First-principles data

| crystal | case | method | remark | E_removal (easiest site found, any ligands from the surface) [eV] |
|---|---|---|---|---|
| Br-covered Cu(110) at a coverage of 8.4 Br atoms/nm², starting from the clean surface | removal of one surface atom as Cu(g), A = 0.72 nm² per surface cell | RPBE//r2SCAN+rVV10 | not checked against measurements; an upper bound | 2.98 |
| O-covered W(110) at a coverage of 10.6 O atoms/nm², starting from the clean surface | removal of one surface atom as W(g), A = 0.85 nm² per surface cell | rev-vdW-DF2//r2SCAN+rVV10 | not checked against measurements; an upper bound | 10.61 |